Within rev-vdW-DF2, TaBr5* + H* → TaBr4* + HBr* on Si-terminated TaSi2(10-12) with a H precoverage of 13.8 per nm² (1.53 nm² surface supercell) (remark: the barrier may be too high, as the path starts above the reactants' lowest state; the layer rearranges into a higher form than its reference, and a lower one may exist) is found to have a d(Ta–Br) at the transition state for the bond being cleaved of 3.57 angstrom, a d_TS(Br-H), forming bond of 1.46 angstrom, an imaginary frequency of the transition state (magnitude, rigid slab) of 36 cm^-1, a q_Bader(ads) at the TS of 0.08 e and a change in forward activation energy on including zero-point energy of -0.04 eV.